First-principles data

AgInSe2 (P4/nmm), (100) facet, 3.9 Å thin film; DFT (PBEsol); electron work function 4.4 eV
Ag2In (R3m); revPBE+D3(BJ); density of states within about 0.2 eV of the Fermi energy 0.298 states/eV per atom; mean Fermi velocity ⟨vF⟩ 10.63 10⁵ m/s
HfSnTeSSe2, sheet; HSEsol (remark: doubtful: the step to a band edge, which was taken from another method's bands, may not hold here); electron work function 5.7 eV
TaWS4 (P1); PBE+D3(BJ); average volume per atom 18 A^3/atom